Calculations on Ga$_{3}$Cu$_{2}$Sc$_{3}$ in No. 63 with DFT (r2SCAN) (remark: metallic, and in good metals electrons carry most of the heat) yield a Pugh's ratio B/G of 1.65, a compressional wave velocity of 5.61 km/s, a transverse sound velocity of 3.25 km/s, an average sound velocity of 3.60 km/s, a Debye temperature θ$_{D}$ of 415 K and a κ$_{ph}$,min of 1.0 W/(m·K). With r²SCAN+rVV10, we obtain for C$_{2}$H$_{20}$CuLi$_{2}$N$_{6}$O$_{22}$P$_{6}$ in No. 2 a Pugh's ratio B/G of 2.95, a compressional wave velocity of 4.78 km/s, a transverse sound velocity of 2.31 km/s, an average sound velocity of 2.59 km/s, a Debye temperature θ$_{D}$ of 362 K and a κ$_{ph}$,min of 1.1 W/(m·K). Calculations on Zn$_{4}$Ca$_{2}$Sr in No. 71 with DFT (r2SCAN) (remark: metallic, and in good metals electrons carry most of the heat) yield a Pugh's ratio B/G of 3.05, a compressional wave velocity of 3.58 km/s, a transverse sound velocity of 1.71 km/s, an average sound velocity of 1.92 km/s, a Debye temperature θ$_{D}$ of 194 K and a κ$_{ph}$,min of 0.45 W/(m·K). Calculations on ZnMgSeS in No. 156 with DFT (r2SCAN) yield a Pugh's ratio B/G of 2.63, a compressional wave velocity of 5.04 km/s, a transverse sound velocity of 2.53 km/s, an average sound velocity of 2.84 km/s, a Debye temperature θ$_{D}$ of 298 K and a κ$_{ph}$,min of 0.70 W/(m·K). Calculations on NiNa$_{2}$KO$_{2}$ in No. 14 with DFT (r2SCAN) yield a Pugh's ratio B/G of 3.83, a compressional wave velocity of 4.35 km/s, a transverse sound velocity of 1.91 km/s, an average sound velocity of 2.16 km/s, a Debye temperature θ$_{D}$ of 253 K and a κ$_{ph}$,min of 0.70 W/(m·K). Calculations on Sc$_{4}$SbN$_{3}$ in No. 194 with DFT (r2SCAN) (remark: metallic, and in good metals electrons carry most of the heat) yield a Pugh's ratio B/G of 1.58, a compressional wave velocity of 7.44 km/s, a transverse sound velocity of 4.36 km/s, an average sound velocity of 4.83 km/s, a Debye temperature θ$_{D}$ of 597 K and a κ$_{ph}$,min of 1.5 W/(m·K). With DFT (r2SCAN), we obtain for AlAg$_{6}$Mg$_{2}$ in No. 136 (remark: metallic, and in good metals electrons carry most of the heat) a Pugh's ratio B/G of 2.97, a compressional wave velocity of 4.12 km/s, a transverse sound velocity of 1.99 km/s, an average sound velocity of 2.23 km/s, a Debye temperature θ$_{D}$ of 258 K and a κ$_{ph}$,min of 0.68 W/(m·K). Calculations on AlCr$_{8}$Nb$_{3}$ in No. 160 with DFT (r2SCAN) (remark: metallic, and in good metals electrons carry most of the heat) yield a Pugh's ratio B/G of 2.59, a compressional wave velocity of 6.88 km/s, a transverse sound velocity of 3.47 km/s, an average sound velocity of 3.89 km/s, a Debye temperature θ$_{D}$ of 487 K and a κ$_{ph}$,min of 1.4 W/(m·K). Calculations on Al$_{5}$Co$_{6}$Ta in No. 65 with DFT (r2SCAN) (remark: metallic, and in good metals electrons carry most of the heat) yield a Pugh's ratio B/G of 1.55, a compressional wave velocity of 6.65 km/s, a transverse sound velocity of 3.91 km/s, an average sound velocity of 4.34 km/s, a Debye temperature θ$_{D}$ of 564 K and a κ$_{ph}$,min of 1.5 W/(m·K). Calculations on InFeF$_{6}$ in No. 148 with r²SCAN+U yield a Pugh's ratio B/G of 0.80, a compressional wave velocity of 3.78 km/s, a transverse sound velocity of 2.58 km/s, an average sound velocity of 2.82 km/s, a Debye temperature θ$_{D}$ of 351 K and a κ$_{ph}$,min of 0.87 W/(m·K). Calculations on Au$_{5}$CuMg$_{4}$ in No. 123 with DFT (r2SCAN) (remark: metallic, and in good metals electrons carry most of the heat) yield a Pugh's ratio B/G of 3.17, a compressional wave velocity of 3.57 km/s, a transverse sound velocity of 1.68 km/s, an average sound velocity of 1.89 km/s, a Debye temperature θ$_{D}$ of 220 K and a κ$_{ph}$,min of 0.59 W/(m·K). With DFT (r2SCAN), we obtain for MgTaCoRu in F-43m a Pugh's ratio B/G of 1.74, a compressional wave velocity of 5.45 km/s, a transverse sound velocity of 3.11 km/s, an average sound velocity of 3.45 km/s, a Debye temperature θ$_{D}$ of 423 K and a κ$_{ph}$,min of 1.1 W/(m·K). Calculations on InRhMg$_{3}$ in No. 63 with DFT (r2SCAN) (remark: metallic, and in good metals electrons carry most of the heat) yield a Pugh's ratio B/G of 2.45, a compressional wave velocity of 4.67 km/s, a transverse sound velocity of 2.40 km/s, an average sound velocity of 2.69 km/s, a Debye temperature θ$_{D}$ of 297 K and a κ$_{ph}$,min of 0.73 W/(m·K). With DFT (r2SCAN), we obtain for Ga$_{4}$Y$_{3}$La$_{2}$ in No. 14 (remark: metallic, and in good metals electrons carry most of the heat) a Pugh's ratio B/G of 1.73, a compressional wave velocity of 4.32 km/s, a transverse sound velocity of 2.47 km/s, an average sound velocity of 2.74 km/s, a Debye temperature θ$_{D}$ of 273 K and a κ$_{ph}$,min of 0.58 W/(m·K). Calculations on diantimony trioxide in No. 12 with r²SCAN+rVV10 yield a Pugh's ratio B/G of 2.03, a compressional wave velocity of 2.91 km/s, a transverse sound velocity of 1.59 km/s, an average sound velocity of 1.77 km/s, a Debye temperature θ$_{D}$ of 204 K and a κ$_{ph}$,min of 0.51 W/(m·K). With DFT (r2SCAN), we obtain for Sc$_{6}$Si$_{2}$Se$_{3}$S in No. 12 (remark: metallic, and in good metals electrons carry most of the heat) a Pugh's ratio B/G of 1.50, a compressional wave velocity of 6.28 km/s, a transverse sound velocity of 3.73 km/s, an average sound velocity of 4.13 km/s, a Debye temperature θ$_{D}$ of 452 K and a κ$_{ph}$,min of 1.0 W/(m·K).